Simulation summary

Crystal, Space group, System, Method, Heat of solution of Pr on Zr's site [eV], Heat of solution of Pr on Zr's site at saturation [eV], Change of volume by one atom of Pr on Zr's site [Å³]
ZrHf4N5, I4/m, Pr as a dilute alloying solute, DFT-r2SCAN, -0.34, 1.19, 9.0